Computed values

DFT-r2SCAN gives Ir3PtMn in R3m (at 2.5 GPa) a net spin moment of 0.65 μB/atom.
DFT-PBEsol gives BaCeCo2O6 in P4/mmm (remark: doubtful) a net spin moment of 0.30 μB/atom.
DFT (LDA) gives AlNi2Pd in P4/mmm a net spin moment of 0.00 μB/atom.
DD-RSH-CAM predicts that FeLiMgO3 in Imm2 (under uniaxial strain of +1.5% in the [001] direction) has a net spin moment of 0.00 μB/atom.